{"compound": "Pb2ZrTiO6", "space_group": "R3m", "system": "platinum atom occupying a lead lattice site (Pt_Pb), site 3a, first shell 9 × O at 2.77 Å on average, in the dopant's best-case growth limit, with Pt at 0 eV and Pb at -1.32 eV versus their elemental reference phases", "method": "r²SCAN with HSE06 band edges", "remark": "not checked against measurements", "ΔEf(q = +4) with the Fermi energy at the VBM [eV]": -1.04, "ΔEf(q = +3) with the Fermi energy at the VBM [eV]": -0.70, "ΔEf(q = +2) with the Fermi energy at the VBM [eV]": -0.19, "ΔEf(q = +1) with the Fermi energy at the VBM [eV]": 0.63, "ΔEf(q = 0) with the Fermi energy at the VBM [eV]": 1.41, "defect formation energy E^f for a mid-gap Fermi level [eV]": 1.41}
{"compound": "α-GeSe", "space_group": "Pnma", "system": "Ca on Ge's site, in the growth that favours it most, with chemical potentials relative to the elements of -4.2 eV for Ca and 0 eV for Ge", "method": "r²SCAN+rVV10 with HSE06 band edges", "remark": "not checked against measurements", "ΔEf(q = 0) with the Fermi energy at the VBM [eV]": 0.62, "defect formation energy E^f for a mid-gap Fermi level [eV]": 0.62}